Calculated properties

crystal  space group  method  result
hexagonal InHf<sub>4</sub>C<sub>2</sub>As  P-6m2, No. 187  PET-MAD-S 1.6 (machine-learned potential)  single-crystal elastic constant C44 97.10 GPa; isotropic Poisson ratio (VRH) 0.206; polycrystalline longitudinal elastic wave velocity v<sub>l</sub> 4.875 km/s; transverse wave speed c<sub>T</sub> in a polycrystalline solid 2.966 km/s; θ<sub>D</sub>^el 382.3 K
CdZnPb2As4  I-4  PET-OMAD-S (machine-learned potential)  single-crystal elastic constant C44 26.76 GPa; ω<sub>max</sub>(Γ) of the simulation cell 222.9 cm⁻¹; isotropic Poisson ratio (VRH) 0.315; polycrystalline longitudinal elastic wave velocity v<sub>l</sub> 3.358 km/s; transverse wave speed c<sub>T</sub> in a polycrystalline solid 1.746 km/s; θ<sub>D</sub>^el 192.0 K
trigonal Sn<sub>6</sub>Cu<sub>3</sub>AuCo<sub>2</sub>  P312, No. 149  PET-OMat-S (machine-learned potential)  single-crystal elastic constant C44 42.76 GPa; isotropic Poisson ratio (VRH) 0.344; polycrystalline longitudinal elastic wave velocity v<sub>l</sub> 3.824 km/s; transverse wave speed c<sub>T</sub> in a polycrystalline solid 1.863 km/s; θ<sub>D</sub>^el 232.8 K
rhombohedral Al<sub>4</sub>Cu<sub>2</sub>Co  R-3m, No. 166  SevenNet-0 (machine-learned potential)  single-crystal elastic constant C44 43.12 GPa; isotropic Poisson ratio (VRH) 0.360; polycrystalline longitudinal elastic wave velocity v<sub>l</sub> 5.789 km/s; transverse wave speed c<sub>T</sub> in a polycrystalline solid 2.710 km/s; θ<sub>D</sub>^el 378.9 K